Calculated properties

Task: estimate the r²SCAN result for the (010) surface of orthorhombic Nb3As2P (Imm2) (5.1 Å film).
Answer: D(E) averaged from about 0.2 eV below to about 0.2 eV above EF 0.795 states/eV per atom

Q: What does GGA-PBEsol give for the (110) surface of tetragonal Ta5Rh4Pt (P4/mmm) (8.0 Å film)?
A: The D(E) averaged from about 0.2 eV below to about 0.2 eV above EF is 0.990 states/eV per atom.

Q: What does mBEEF give for a tin-for-antimony substitution in hexagonal Zr5Sb3As (P6_3/mcm) (1 in 12)?
A: The D(E) averaged from about 0.4 eV below to about 0.4 eV above EF is 0.507 states/eV per atom.

Task: estimate the GGA-PBEsol result for the neutral magnesium self-interstitial in tetragonal Mg2Rh2Zn (P4/mbm) (40-atom cell, from the pure elements).
Answer: defect formation enthalpy ΔHf -0.40 eV